Computed values

MnP-type CrP (space group Pnma) was studied in AM05, where its calculated bandgap energy equals 0.00 eV.
Within GGA-PBE, FeIrP (space group Amm2, orthorhombic) (biaxial ε∥ = -2%, (001) plane) is found to have a largest atomic spin magnetic moment of 2.364 μ_B, a strain energy of 7.695 meV per atom and an average in-plane stress (σxx + σyy)/2 (tensile > 0) of -4.838 GPa.
Within PET-OMAD-S (machine-learned potential), Ga3AlN4 (space group P3m1) (+1.6% uniaxial strain along [0001]) is found to have a V/N of 11.3 Å^3/atom.
A sheet of In2GaSe3 (+1% uniaxial strain along a shortest lattice vector, other dimensions held) was studied in HSE06@PBE, where its calculated minimum direct band gap equals 2.445 eV.
HfTiO4 (space group R-3m) was studied in GGA-PBEsol, where its V/N equals 9.8 Å^3/atom.
Within GFN1-xTB (tight binding), PtNi3Si4 (space group Pm) (+2.4% biaxial strain in the (010) plane, other dimensions held) (remark: doubtful: it relaxed to a cell whose proportions differ from the given one's by over 8%) is found to have a strain energy of 11.26 meV per atom and an average in-plane stress (σxx + σyy)/2 (tensile > 0) of 4.397 GPa.
Within r²SCAN, Rb2PbSnF6 (space group P4/mmm, tetragonal) (in the Cs2PbSnF6 lattice) is found to have a hole eff. mass (directional harmonic avg.) of 0.319 m0.
Within GGA-PBEsol, AgCuCoSn (space group F-43m, cubic) (under an applied pressure of 10 GPa) (remark: doubtful) is found to have a spin polarization ratio near the Fermi energy of -21.07 % and a largest atomic spin magnetic moment of 0.395 μ_B.